(010)-oriented OsSbS surface (#14) / the study of adsorption in HSE06+D4 (starting from r²SCAN+rVV10's structures) / adsorption energy of CO by HSE06+D4: -2.60 eV
(111)-oriented Ti2GaAl surface (#123) / DFT-r2SCAN / work function: 4.33 eV
(331)-oriented MgHfIr2 surface (#225) / DFT-PBEsol / surface energy: 2.50 J/m2
Ta11MoSi24 (#5) / DFT-r2SCAN / shear modulus: 157 GPa / Young's modulus: 372 GPa
(211)-oriented Fe4GaAl3 surface (#139) / DFT-r2SCAN / surface energy: 1.92 J/m2
Er2(SeO3)3 (P-1), (211) surface / DFT-r2SCAN / surface energy: 0.44 J/m2
InSn4Bi (C2/m) / r²SCAN+rVV10 / density: 8.00 g/cm³ / energy above competing phases: 161 meV/atom / cohesive energy: 3.03 eV/atom / states at Fermi level: 0.49 per eV per atom
wurtzite SiC, substitutional phosphorus on the silicon site / a hydrogen-like model (on r²SCAN's band mass) (remark: a hydrogen-like estimate) / defect's deepest level by HSE06, from the nearer band edge: 0.05 eV / dopant donor level below the conduction-band bottom, by HSE06: 0.05 eV
ferroelectric LiNbO3 (R3c) / derived from HSE06, and from the study of doping limits (r²SCAN, against HSE06's band edges) / span between the two doping limits: 2.45 eV
Ce5Sn3 (#140) / r²SCAN+rVV10 / largest atomic moment: 1.33 μB / magnetisation: 0.41 T / size of the spin polarisation at Fermi level: 58 %
Zn2GaPN4 (#82), substitutional manganese on the gallium site / the study of a defect (r²SCAN, along one configuration coordinate) / width of the defect's emission band at half its height, at 300 K: 0.51 eV / defect's Huang-Rhys factor: 7.3
Bi3GeSe6 (Cmc21) / r²SCAN+rVV10 / formation energy: -0.29 eV/atom
(105)-oriented ThSi2-type YSi2 surface (#141) / DFT-r2SCAN / work function: 3.84 eV [experiment: YSi2 (phase not stated): work function = 3.26 eV]
Ca3Ni2O7 (#36) / r²SCAN+U / shear modulus: 62 GPa / Young's modulus: 160 GPa
(001)-oriented La6Sn3O2 surface (#139) / DFT-r2SCAN / adsorption energy of whole NH3 in r2SCAN: -0.82 eV
calcite-type VBO3 (#167) / HSE06 (on a learned potential's structures, which DFT didn't relax again where its forces were small, with any size correction from that potential's own relaxations, and in HSE06's lattice) / migration barrier for interstitial H along the easiest path, by HSE06: 0.846 eV